First-principles data

* AuInNI (C2, no. 5): GGA-PBE a 7.777 Å, b-axis length 13.37 Å, c-axis lattice parameter 5.783 Å, mass density 7.473 g cm⁻³, mean nearest-neighbour (NN) spacing 2.328 Å, average nearest-neighbor distance around Au (CN = 2) 2.098 Å